Calculated properties

| compound | space group | system | method | remark | result |
|---|---|---|---|---|---|
| pristine rutile GeO2(110) | - | etch step *OH + *OH → *O + H2O(g) (H2O forming from OH and a neighbouring OH; once the site has reacted with 2 HCl), supercell cross-section 1.07 nm² | HSE06-D3(BJ)//r2SCAN+rVV10 | not checked against measurements; a better way to the gas may need less; sensitive to the slab's thickness; the initial surface may have a lower form | overall barrier (largest rise from any state to a later one, desorption included) 3.24 eV |
| zinc-blende AlAs | F-43m | vacancy on the aluminum sublattice paired with tin at the aluminum position (V_Al–Sn_Al), lowest-energy state along the hop path | DFT (PBEsol) | a rival form or path lies close; not checked against measurements | relaxation volume (charge -2, Fermi level at the valence band top) -8.3 Å³; relaxation volume (charge -2, Fermi level at the conduction band bottom) -0.8 Å³ |